Computed values

* Bi2Re2O9 in I4/mmm: DFT-r2SCAN mass per unit volume 9.14 g cm⁻³, energy relative to the most stable decomposition products 1 meV/atom, cohesive energy E_c 5.09 eV/atom, electronic density of states at the Fermi level N(E_F) 0.16 per eV per atom
* Sc5Cu2Bi in P4/mmm: DFT-r2SCAN mass per unit volume 5.66 g cm⁻³, energy relative to the most stable decomposition products 74 meV/atom, cohesive energy E_c 4.09 eV/atom, electronic density of states at the Fermi level N(E_F) 0.80 per eV per atom
* tungstic oxide in P4/nmm, no. 129: DFT-r2SCAN mass per unit volume 6.90 g cm⁻³, energy relative to the most stable decomposition products 10 meV/atom, cohesive energy E_c 6.43 eV/atom [experimental value: WO3 (P21/c): density = 7.16 g/cm³ (specific gravity), cohesive energy = 2439.8 kJ/mol (atomisation enthalpy at 298 K)]
* SnTl3Ca4 in P4/mmm, no. 123: DFT-r2SCAN mass per unit volume 6.46 g cm⁻³, energy relative to the most stable decomposition products 22 meV/atom, cohesive energy E_c 2.79 eV/atom, electronic density of states at the Fermi level N(E_F) 0.45 per eV per atom
* Cu2Mg7S8 in P-3m1: DFT-PBEsol mass per unit volume 3.21 g cm⁻³, energy relative to the most stable decomposition products 39 meV/atom
* Ti3Si in Pnma, no. 62: DFT-r2SCAN mass per unit volume 4.32 g cm⁻³, energy relative to the most stable decomposition products 72 meV/atom, cohesive energy E_c 5.14 eV/atom, electronic density of states at the Fermi level N(E_F) 0.81 per eV per atom
* Ca2SnO4 in Pbam: DFT-r2SCAN mass per unit volume 4.79 g cm⁻³, energy relative to the most stable decomposition products -26 meV/atom, cohesive energy E_c 5.42 eV/atom
* Ga2Mo4N in P4/mmm, no. 123: DFT-r2SCAN mass per unit volume 9.19 g cm⁻³, energy relative to the most stable decomposition products 303 meV/atom, cohesive energy E_c 4.72 eV/atom, electronic density of states at the Fermi level N(E_F) 0.76 per eV per atom
* NiZnAl2 in P42/mnm: DFT-PBEsol mass per unit volume 4.99 g cm⁻³, energy relative to the most stable decomposition products 50 meV/atom, electronic density of states at the Fermi level N(E_F) 0.19 per eV per atom
* W7V2Nb in P2/m, no. 10: DFT-r2SCAN mass per unit volume 15.81 g cm⁻³, energy relative to the most stable decomposition products 24 meV/atom, cohesive energy E_c 7.22 eV/atom, electronic density of states at the Fermi level N(E_F) 0.45 per eV per atom
* V5TaC4 in C2/m, no. 12: DFT-r2SCAN mass per unit volume 7.43 g cm⁻³, energy relative to the most stable decomposition products 111 meV/atom, cohesive energy E_c 6.71 eV/atom, electronic density of states at the Fermi level N(E_F) 0.51 per eV per atom
* Pb3Hf5 in P63/mcm, no. 193: DFT-r2SCAN mass per unit volume 13.84 g cm⁻³, cohesive energy E_c 5.15 eV/atom, electronic density of states at the Fermi level N(E_F) 0.544 per eV per atom
* LaY2BiTa2O12 in P2/c: DFT-r2SCAN mass per unit volume 7.57 g cm⁻³, energy relative to the most stable decomposition products 19 meV/atom, cohesive energy E_c 6.66 eV/atom
* BeGeN2 in I-42d: r2SCAN+rVV10 mass per unit volume 4.97 g cm⁻³, energy relative to the most stable decomposition products -173 meV/atom, cohesive energy E_c 5.19 eV/atom
* ScTaB3 in Cmcm: DFT-r2SCAN mass per unit volume 8.24 g cm⁻³, energy relative to the most stable decomposition products 16 meV/atom, cohesive energy E_c 7.00 eV/atom, electronic density of states at the Fermi level N(E_F) 0.27 per eV per atom
* MgSc3O in P63/mmc, no. 194: DFT-r2SCAN mass per unit volume 3.20 g cm⁻³, energy relative to the most stable decomposition products 8 meV/atom, cohesive energy E_c 4.64 eV/atom, electronic density of states at the Fermi level N(E_F) 0.50 per eV per atom
* Sc2B2O in R-3m, no. 166: DFT-r2SCAN mass per unit volume 4.07 g cm⁻³, energy relative to the most stable decomposition products -46 meV/atom, cohesive energy E_c 6.53 eV/atom, electronic density of states at the Fermi level N(E_F) 0.25 per eV per atom
* RuW6C7 in P-6m2, no. 187: DFT-r2SCAN mass per unit volume 14.79 g cm⁻³, energy relative to the most stable decomposition products 112 meV/atom, cohesive energy E_c 7.71 eV/atom, electronic density of states at the Fermi level N(E_F) 0.22 per eV per atom
* Hf4Os3Zn in P4/mmm: DFT-r2SCAN mass per unit volume 16.29 g cm⁻³, cohesive energy E_c 7.06 eV/atom, electronic density of states at the Fermi level N(E_F) 0.159 per eV per atom
* ZnOsHf2 in P4/mmm, no. 123: DFT-r2SCAN mass per unit volume 14.67 g cm⁻³, cohesive energy E_c 6.10 eV/atom, electronic density of states at the Fermi level N(E_F) 0.126 per eV per atom
* calcium zirconium oxide in R-3, no. 148: DFT-r2SCAN mass per unit volume 4.36 g cm⁻³, energy relative to the most stable decomposition products 17 meV/atom, cohesive energy E_c 6.84 eV/atom [experimental value: CaZrO3 (perovskite type, Pnma): density = 4.621 g/cm³ (X-ray cell volume)]
* Hf6BTe2 in P-62m, no. 189: DFT-r2SCAN mass per unit volume 12.57 g cm⁻³, cohesive energy E_c 5.89 eV/atom, electronic density of states at the Fermi level N(E_F) 0.655 per eV per atom
* BeCo3Re2Ti4 in P4/mmm, no. 123: DFT-r2SCAN mass per unit volume 9.39 g cm⁻³, energy relative to the most stable decomposition products 70 meV/atom, cohesive energy E_c 5.53 eV/atom, electronic density of states at the Fermi level N(E_F) 0.42 per eV per atom
* TcDyB2 in Pnma, no. 62: DFT-r2SCAN mass per unit volume 9.32 g cm⁻³, energy relative to the most stable decomposition products -41 meV/atom, electronic density of states at the Fermi level N(E_F) 0.10 per eV per atom
* BePtLaO in P4/nmm, no. 129: DFT-PBEsol mass per unit volume 8.92 g cm⁻³, energy relative to the most stable decomposition products 121 meV/atom, electronic density of states at the Fermi level N(E_F) 0.24 per eV per atom
* TiWC2 in P4/mmm: DFT-PBEsol mass per unit volume 10.63 g cm⁻³, electronic density of states at the Fermi level N(E_F) 0.37 per eV per atom
* Ga2Sc6C in Fm-3m, no. 225: DFT-r2SCAN mass per unit volume 4.01 g cm⁻³, energy relative to the most stable decomposition products 33 meV/atom, cohesive energy E_c 4.75 eV/atom, electronic density of states at the Fermi level N(E_F) 0.67 per eV per atom
* Nb2SiS in Pmm2: DFT-r2SCAN mass per unit volume 6.27 g cm⁻³, energy relative to the most stable decomposition products 189 meV/atom, cohesive energy E_c 5.90 eV/atom, electronic density of states at the Fermi level N(E_F) 0.24 per eV per atom
* Sn2Cd6Tl5Te5F11 in P-4m2, no. 115, ISPIN = 1: r2SCAN+rVV10 mass per unit volume 6.72 g cm⁻³, cohesive energy E_c 3.25 eV/atom
* W4V4Ti3ScB8C4 in Pmm2, no. 25: DFT-r2SCAN mass per unit volume 8.68 g cm⁻³, energy relative to the most stable decomposition products 30 meV/atom, cohesive energy E_c 6.94 eV/atom, electronic density of states at the Fermi level N(E_F) 0.40 per eV per atom
* Hf4CdCa3O12 in R3, no. 146: DFT-r2SCAN mass per unit volume 7.05 g cm⁻³, energy relative to the most stable decomposition products 27 meV/atom, cohesive energy E_c 6.75 eV/atom
* Mg2LaSi2 in P4/mmm, no. 123: DFT-r2SCAN mass per unit volume 3.73 g cm⁻³, energy relative to the most stable decomposition products -26 meV/atom, cohesive energy E_c 3.86 eV/atom, electronic density of states at the Fermi level N(E_F) 0.30 per eV per atom